DFT results

Crystal, Space group, System, Theory, Remark, Result
tetragonal MgZr₂Al, No. 123, -, PET-OMAD-S (machine-learned potential), without LO-TO splitting, highest zone-center phonon 332 cm⁻¹
monoclinic In₂AlGaAs₂Sb₂, No. 6, "+3% biaxial strain in (001), no Poisson relaxation", PET-OMAD-S (machine-learned potential), without LO-TO splitting, highest zone-center phonon 303 cm⁻¹
orthorhombic PN₂F₅, No. 71, -, HSE06+D3(BJ), -, calculated band gap 9.43 eV
orthorhombic ordered Cd₀.₂₅Zn₀.₇₅S, No. 38, +0.8% (001) biaxial strain, DFT (LDA), -, "energy relative to the unstrained cell 0.557 meV/atom; mean in-plane stress, positive in tension 0.646 GPa"
cubic LiScPtSi, No. 216, "+2% biaxial strain in (001), no Poisson relaxation", DSH, -, calculated band gap 1.22 eV
rhombohedral Cs₂KAl₃Bi₃H₃, No. 146, -, r2SCAN+D3(BJ), doubtful, static dielectric constant 11.1
Ga3N2As, P3m1, -, MACE-MPA-0 (machine-learned potential), without LO-TO splitting, highest zone-center phonon 611 cm⁻¹
LaIr2B2N, I4/mmm, -, SevenNet-0 (machine-learned potential), without LO-TO splitting, highest zone-center phonon 726 cm⁻¹